Simulation summary

| Compound | Symmetry | Case | Theory | Remark | Result |
|---|---|---|---|---|---|
| subsurface N migration toward the (110) surface of Nb | - | 1.6 N atoms/nm², from the lowest-energy site at a depth of 2.15–4.3 Å to the lowest-energy site within 2.15 Å below the surface | rev-vdW-DF2 + harmonic transition-state theory | this method missed its lab check | common logarithm of the first-order rate constant (s⁻¹) at 200 °C -6.9; common logarithm of the first-order rate constant (s⁻¹) at 300 °C -3.4; common logarithm of the first-order rate constant (s⁻¹) at 400 °C -0.9 |
| hexagonal Ta5N6 | P63/mcm | Au(i) diffusion | r2SCAN meta-GGA | - | Bader charge on Au in the most stable configuration 0.27 e; magnetic moment of Au in the lowest-energy state 0 μB; defect relaxation volume in the ground state 17.8 Å3; nearest gold-nitrogen separation in the lowest-energy state 1.93 Å |
| O interstitial near the interface between HfO2/SiO2 and Si0.5Ge0.5(001) strained to Si | - | 0.8 Å into amorphous SiO2 from interface 1, the upper Si0.5Ge0.5(001) face against SiO2, bonded to 2 Si at charge 0 and to 2 Si at charge -2 | HSE06 hybrid DFT | one site in one model; includes a wider rearrangement of the stack; its rebonding leaves an atom further out short of a bond; not converged with the cell's size; its depth differs with its charge; this method missed its lab check; includes rebonding | vertical charge transition level above the Si0.5Ge0.5 VBM (charge -1 → -2) 1.17 eV; reorganization energy in the final charge state, q = -1 → -2 0.43 eV; mass-weighted structural difference between the equilibrium geometries in charge states -1 and -2 31.4 amu^½ Å |
| monoclinic Hf0.75Zr0.25O2 (P21/c) alloyed with Si at 3.12% of the metal sites | - | zero stress, one Hf23Zr8SiO64 special quasirandom structure (SQS) | r2SCAN+rVV10 | not checked against measurements | smallest pseudocubic lattice constant 5.096 Å; intermediate-length cell edge in the pseudocubic setting 5.156 Å; max(a_pc, b_pc, c_pc) 5.304 Å |
| pristine (111) facet of Pt | - | ordered monolayer of the carboxylic acid C5H10O2 (R-COOH → RCOO* + ½ H2, R = butyl) | BEEF-vdW on rev-vdW-DF2 geometries | this kind of calculation missed its lab check | packing density with the lowest energy per molecule among 3.75, 4.28 and 5 4.28 molecules/nm² |
| the reaction SiH3Cl* → SiH3* + Cl* on Si-terminated tetragonal WSi2(112) precovered with 6.4 Br per nm² | - | 1.24 nm² cell | harmonic transition-state theory on optB88-vdW//rev-vdW-DF2 | the same calculation in rev-vdW-DF2 missed its lab check on clean surfaces' barriers; the layer has a lower arrangement that the search missed; the surface itself rearranges; the layer rearranges into a higher form than its reference, and a lower one may exist | log10 of the reactive sticking coefficient at 300 °C, neglecting site blocking by the layer -16.2 |
| hexagonal germanium oxide | - | Hf incorporated on the Ge sublattice neighboring Si incorporated on the Ge sublattice, charge +1, spin 1/2, about C1 symmetry, nucleus: Ge with 4 O at 1.73 to 1.74 Å, 4.4 Å from the atom with the most spin | DD-PBE0 on HSE06 geometries | HSE06, which gave the structure, may spread the hole too far | C_Q(⁷³Ge) 10.5 MHz; spin density integrated over the atom's Voronoi cell 0.000 electrons |
| hexagonal lanthanum(III) oxide | P-3m1 | Y incorporated on the La sublattice neighboring a vacancy on the O sublattice, charge +1, spin 1/2, on the O site with 6 La at a mean 2.73 Å, about Cs symmetry, nucleus: Y with 6 O at 2.19 to 2.61 Å, part of the defect, 3.97 Å from the atom with the most spin | PBEsol on HSE06 geometries | the isotropic part lacks core polarization | ⁸⁹Y isotropic hyperfine coupling constant -21.1 MHz; anisotropic ⁸⁹Y hyperfine parameter b (A∥ = a + 2b) -2.61 MHz |
| monoclinic HfO2 | P21/c | W on Hf's site next to interstitial H, charge +1, spin 1, about C1 symmetry, nucleus: W with 7 O at 2.01 to 2.19 Å, part of the defect and with the most spin | r2SCAN on HSE06 geometries | transition-metal guests' couplings missed their lab check; the orbital term is left out, and may be large; the isotropic part lacks core polarization; in a test radical the isotropic part was over 25% off the all-electron value | b(¹⁸³W) (hyperfine tensor with A∥ = a + 2b) 9.33 MHz |
| cubic purple gold (AuAl2) | Fm-3m | vacancy-mediated migration of Ti, occupying the Al lattice site, associated with a missing Al atom | r2SCAN meta-GGA | not checked against measurements | solute–vacancy binding energy (positive = attractive) 0.02 eV |
| amorphous Ga-Zn oxide (Ga:Zn = 1:5) | - | O atom (bonded to 4 Zn at 1.92 to 2.03 Å), defect-free, quenched sample 6 | r2SCAN meta-GGA | such values missed their lab check; a learned potential made the glass | C_Q (e²qQ/h) of ¹⁷O -0.97 MHz; asymmetry parameter of the nuclear quadrupole interaction 0.13 |
| zinc-blende GaAs | F-43m | S on As's site next to Si on Ga's site, charge 0, C3v symmetry, atom: the defect's S, with 3 Ga as neighbours | r2SCAN meta-GGA | - | on-site force constant along the stiffest axis (all other atoms fixed) 10.5 eV/Å²; on-site force constant along the intermediate principal axis (all other atoms fixed) 10.5 eV/Å²; on-site force constant along the softest direction (all other atoms fixed) 1.96 eV/Å² |